| formula | symmetry | functional | remark | E_f [eV per atom] |
|---|---|---|---|---|
| monoclinic As4Bi2SeTe8 | #8 | r2SCAN+D3(BJ) | - | -0.1 |
| monoclinic Ge2InNa5 | #11 | DFT-PBEsol | - | -0.1 |
| trigonal NbSe3TeW | #156 | optB88-vdW | doubtful: it includes the strain energy of another functional's geometry | -0.5 |
| rhombohedral Al3As3Ga2P2 | #160 | DFT-PBE | - | -0.5 |
| HfVTi2O8 | Cmm2 | DFT-PBE | - | -2.9 |
| trigonal GdO3Sc | #156 | DFT-r2SCAN | doubtful: it includes the strain energy of another functional's geometry | -3.7 |
| hexagonal AlMg3 | #194 | DFT (LDA) | doubtful: it includes the strain energy of another functional's geometry | 0.0 |
| tetragonal AsBiIn2 | #115 | PET-MAD-S 1.6 (machine-learned potential) | - | 0.0 |